Calculated properties

* cubic Al2 Ca3 Ge3 O12 (#230): HSE calculated minimum direct band gap 5.70 eV, calculated Eg^SOC 5.70 eV, mass density 4.36 g/cc, E_compound − E_competing phases -40 meV/atom; vs experiment: optical gap 6.0 eV (garnet, approximate, absorption edge near 210 nm, diffuse reflectance), density 4.37 g/cm³ (garnet, powder, buoyancy in n-octane)
* MgSiO3 (P-1): PBE0 calculated minimum direct band gap 7.17 eV, mass density 3.02 g/cc, E_compound − E_competing phases 28 meV/atom; vs experiment: MgSiO3 (enstatite, Pbca): band gap 8.8 eV (300 K, normal-incidence specular reflectance); MgSiO3 (phase not stated): density 3.192 g/cm³ (298 K, monoclinic crystals)
* CdSc2Te4 (Fd-3m): HSE calculated minimum direct band gap 0.52 eV, calculated Eg^SOC 0.20 eV
* monoclinic Cr1 Mn4 O8 (#12): r2SCAN+U calculated minimum direct band gap 1.33 eV